Crystal, Symmetry, Case, Theory, Remark, Ionization potential [eV]
tetragonal NaAlSe2(110) slab, I-42d, 4.7 Å slab, r2SCAN meta-GGA, -, 5.71
YHOS, P21/m, "(010) surface, 5.8 Å film", SCAN+rVV10, -, 5.04
InAsS3, -, sheet, DFT (PBEsol), -, 5.78
Hf2TiSe6, -, "neutral antisite Hf on the Ti sublattice (Hf_{Ti}) in a sheet, 36-atom supercell", rMS-RPBEl, -, 5.44
KNaCd2Sb2, P-3m1, "(11-20) surface, 4.8 Å film", PBEsol+D3, -, 3.82
Ge2SnF8, -, "neutral antisite Sn on the Ge sublattice (Sn_{Ge}) in a sheet, 33-atom supercell", vdW-DF2, doubtful, 7.38
AlB2As3, I-4m2, "(100) surface, 3.5 Å film", DFT-LDA, -, 4.84
trigonal In2Ga2PSb3(11-20) slab, P3m1, 8.7 Å slab, r2SCAN+D3(BJ)-ATM, -, 5.04
AgMnBr3, C2/m, "(110) surface, 11.5 Å film", HISS, -, 8.00
monoclinic Mo2VSe6, Cm, "atomically thin sheet, 2L", HSE06 hybrid DFT, doubtful, 5.68
tetragonal Tl2MnSiSe4(100) slab, I-42m, 7.9 Å slab, HISS, not the ground state, 6.45
orthorhombic Ga3NPAs(010) slab, Imm2, 7.4 Å slab, AM05, -, 4.56